TiNi<sub>4</sub>Pt (space group F-43m, cubic) / r2SCAN / colour parameter L*: 83 / a* (CIELAB colour): 1 / CIE b*: -1 / colour coordinate C* (CIELAB): 1